Simulation summary

LDA predicts that AgGaMg4Li2 (P4/mmm) has a density of states within about 0.4 eV of the Fermi energy of 0.253 states/eV per atom.
PBEsol predicts that Pd (Fm-3m) (remark: doubtful) has a density of states within about 0.4 eV of the Fermi energy of 1.577 states/eV per atom.
PBE predicts that a Ru_Ir center (next to 8 Al, 4 Cu and 2 Ir) in Al6Cu2CoIr3 (Amm2) (with 16.7% ruthenium) has a density of states within about 0.4 eV of the Fermi energy of 0.351 states/eV per atom.
LDA predicts that Ti2PbC (P63/mmc) has a density of states within about 0.4 eV of the Fermi energy of 0.534 states/eV per atom.
PBEsol gives a Hf_Ti center in TiZrSi4 (Amm2) (substituted fraction x = 1/5) a density of states within about 0.4 eV of the Fermi energy of 0.272 states/eV per atom.
PBEsol predicts that Ti4Ta2HfVSi8 (Cmmm) has a density of states within about 0.4 eV of the Fermi energy of 0.583 states/eV per atom and a formation energy referenced to the Pmmm phases of Ti2TaVSi4 and Ti2TaHfSi4 of 7.332 meV/atom.
PBE+D3(BJ) gives a neutral Mo-on-Ta antisite in TaMoS3Se (P3m1) (24-atom cell) (remark: doubtful) a density of states within about 0.4 eV of the Fermi energy of 0.297 states/eV per atom.
revPBE predicts that Al4CoRhRu2 (P4/mmm) has a density of states within about 0.4 eV of the Fermi energy of 0.474 states/eV per atom.